Simulation summary

When orthorhombic Mo2RuSi (space group Immm) is calculated with r2SCAN, the average Bader volume per Mo atom is 13.7 Å^3, the average Bader volume per Ru atom is 16.1 Å^3 and the average Bader volume per Si atom is 12.7 Å^3.
We ran r2SCAN on BaPdAuAl2 (space group P4/nmm) and found that its CIELAB lightness L* is 84, its color coordinate a* is 1, its yellowness (b*) is 4 and its CIELAB chroma C* is 5.
When tetragonal Sr4CdTl3 (space group I4/mmm) is calculated with r2SCAN, the spectral width of the hyperbolic regime is 0.00 eV and the average interband dielectric loss factor ε″ over the 800–2500 nm band is 27.
When orthorhombic La5IrGe2N (space group Cmc21) is calculated with r2SCAN, the net magnetic moment μ is 0.1 μB per atom.